Computed values

[r2SCAN] tetragonal Ti4ZnAl5 (P4/m): Ti-site Vzz = -2.95 ×10²¹ V/m², EFG asymmetry parameter η at the Ti site = 0.78, abs(CQ) for Ti = 17.6 MHz, frequency of the uppermost Ti NQR line = 3.52 MHz, Zn-site Vzz = 3.11 ×10²¹ V/m², EFG asymmetry parameter η at the Zn site = 0.00
[r2SCAN] tetragonal Co2FeGe (P4/mmm): small-sphere absorption in water over the 400–700 nm range = 13 μm²/μm³, small-sphere absorption in water over the 700–1350 nm range = 6.3 μm²/μm³